First-principles data

Crystal & System & Functional & Result \\
\hline
gaseous AlH3(NCMe) & name: (acetonitrile)trihydridoaluminium & ωB97X-D3(BJ) & Al-H distance (center to ligand) 1.597 Å; Al-N distance 2.050 Å; H-Al-H angle 118 degrees; H-Al-N angle 99 degrees \\
gaseous AlHCl⁺ & singlet, cation of: chlorohydridoaluminium & ωB97X-D3(BJ) & Al-H distance 1.542 Å; Al-Cl distance 1.996 Å; Cl-Al-H angle 180 degrees \\